Q: What does DFT (r2SCAN) give for HgPb$_{4}$S$_{4}$Te (I4/m)?
A: The cell volume per atom is 27.2 Å³ per atom.

Task: estimate the DFT (PBEsol) result for calcium nickel antimonide (CaNiSb$_{2}$) (P4/nmm).
Answer: cell volume per atom 22.4 Å³ per atom

Q: What does DFT (PBEsol) give for Zn$_{3}$Cd$_{3}$Se$_{5}$Te (P3m1)?
A: The cell volume per atom is 26.0 Å³ per atom.

Q: What does N12 give for Ba2Cd2Sb2O (I4/mmm)?
A: The cell volume per atom is 28.4 Å³ per atom.